{"compound": "ordered In0.8Al0.2P0.6Sb0.4", "space_group": "Imm2, No. 44", "system": "at 6 GPa", "method": "hybrid DFT (HSE06)", "theoretical smallest direct gap [eV]": 1.055}
{"compound": "ordered TiSnTe1.5S0.5Se2", "space_group": "P1, No. 1", "method": "DFT (PBEsol)", "lowest optical phonon at the zone centre (negative if imaginary) [cm⁻¹]": 25.99}
{"compound": "BaZnAsH", "space_group": "P3m1, No. 156", "method": "DFT (PBEsol)", "theoretical band gap [eV]": 0.92}
{"compound": "Sc3FeRh2", "space_group": "P4/mmm", "method": "HSE03", "remark": "doubtful", "bulk modulus [GPa]": 113}
{"compound": "Au2CuSn", "space_group": "R3m", "system": "-0.5% biaxial strain in the (10-10) plane", "method": "SevenNet-0 (machine-learned potential)", "volume [Å³/atom]": 19.7}
{"compound": "MgO", "space_group": "Pm-3n, No. 223", "method": "PET-OMAD-S (machine-learned potential)", "bulk modulus [GPa]": 97, "observed": "MgO (phase not stated): bulk modulus = 160 GPa (single crystal, adiabatic, Birch-Murnaghan fit, shock-wave Hugoniot)"}
{"compound": "YScIn2N4", "space_group": "I4/mmm", "method": "TASK", "mean electron effective mass [m_e]": 0.12}
{"compound": "Zn2TiPbO6", "space_group": "R3, No. 146", "method": "DFT (PBEsol)", "bulk modulus [GPa]": 169}
{"compound": "LiLaCoAl2", "space_group": "P4/mmm, No. 123", "method": "SevenNet-l3i5 (machine-learned potential)", "bulk modulus [GPa]": 66}
{"compound": "LaAu2Zn2", "space_group": "I4/mmm", "method": "WC", "volume [Å³/atom]": 20.5}
{"compound": "ZnCd5S4Te2", "space_group": "P1, No. 1", "method": "DFT (PBEsol)", "remark": "without LO-TO splitting", "highest zone-center phonon frequency [cm-1]": 289}
{"compound": "Hf2CrIn", "space_group": "P4/mmm, No. 123", "system": "+2.4% uniaxial strain along [100]", "method": "DFT (r2SCAN)", "theoretical band gap [eV]": 0.00}
{"compound": "MgCd2Hg2Se5", "space_group": "I-4m2", "system": "-3.6% uniaxial strain along [110], other dimensions held", "method": "DFT (r2SCAN)", "energy relative to the unstrained cell [meV/atom]": 7.354, "uniaxial stress, positive in tension [GPa]": -2.320}
{"compound": "Pb3Zr2TiO9", "space_group": "P3m1", "method": "SevenNet-0+D3(BJ) (machine-learned potential)", "formation energy [eV/atom]": -2.47}
{"compound": "Mg6HfO8", "space_group": "Fm-3m, No. 225", "method": "TASK", "mean electron effective mass [m_e]": 0.92}
{"compound": "ordered Zr0.5Ti0.5S2", "space_group": "Imma, No. 74", "method": "DFT (r2SCAN)", "shear modulus (Hill average) [GPa]": 32.14, "Young's modulus (Hill average) [GPa]": 79.16, "highest zone-centre vibration of the computed cell [cm⁻¹]": 359.3, "energy of mixing from TiS2 and ZrS2 in the Fd-3m structure [meV/atom]": 13.94, "Poisson's ratio (Hill average)": 0.231, "longitudinal speed of sound in a polycrystal [km/s]": 5.204}
{"compound": "Rb2TeF4Br2", "space_group": "I4/mmm, No. 139", "method": "DFT (PBEsol)", "lowest optical phonon at the zone centre (negative if imaginary) [cm⁻¹]": 32.49, "mean electronic relative permittivity": 3.023, "long-wavelength refractive index (mean over directions)": 1.739, "birefringence (extraordinary less ordinary index)": 0.549}
{"compound": "Zr5Cr", "space_group": "Cmmm, No. 65", "method": "DFT (r2SCAN)", "formation energy [eV/atom]": 0.11}
{"compound": "TlSbBr6", "space_group": "C2/m, No. 12", "method": "DFT (r2SCAN)", "formation energy [eV/atom]": -0.74}
{"compound": "Sn4TiS4Se6", "space_group": "P3m1", "system": "+0.75% biaxial strain in the (0001) plane", "method": "HISS", "theoretical smallest direct gap [eV]": 1.591}
{"compound": "Fe2Al", "space_group": "I4/mcm", "method": "WC", "density of states within about 0.2 eV of the Fermi level [states/eV per atom]": 0.749, "spin polarisation near the Fermi level [%]": -39.30, "largest spin moment on one atom [μB]": 2.234}
{"compound": "Cd4HgZnS6", "space_group": "P3m1, No. 156", "method": "DFT (PBEsol)", "mean electron effective mass [m_e]": 0.09}
{"compound": "CaAlYZn", "space_group": "P4mm, No. 99", "method": "DFT-LDA", "formation energy [eV/atom]": -0.33}
{"compound": "chalcopyrite CuGaTe2", "space_group": "I-42d", "system": "+3% uniaxial strain along [100], other dimensions held", "method": "TASK", "theoretical smallest direct gap [eV]": 0.935, "observed": "unstrained CuGaTe2 (chalcopyrite, I-42d): band gap = 1.23 eV"}